Computed values

## SnGeSeTe (space group Pmc21), sheet, 4 layers
rev-vdW-DF2 results
remark: doubtful
ionization potential: 4.4 eV

## WS2, neutral tungsten-site vacancy (V_W) in a sheet, 36-atom supercell
PBEsol results
ionization potential: 5.6 eV

## MgZnSSe (space group R3m), (11-20) surface, t_film = 4.0 Å
PBE+D3(BJ) results
ionization potential: 6.1 eV

## chalcopyrite MgSiAs2, (110) surface, t_film = 10.5 Å
r2SCAN+rVV10 results
ionization potential: 5.4 eV

## MgFeF4 (space group Cmmm), (100) surface, t_film = 10.0 Å
HSEsol results
ionization potential: 6.0 eV

## Ga2Al3P2As3 (space group R3m), (11-20) surface, 7.9 Å film
PBEsol results
ionization potential: 5.3 eV

## GeSi5 (space group P3m1), (11-20) surface, 7.7 Å slab, dangling bonds saturated with H
LDA results
ionization potential: 4.6 eV

## perovskite CdSnO3, (001) surface, t_film = 11.1 Å
PBE results
ionization potential: 6.6 eV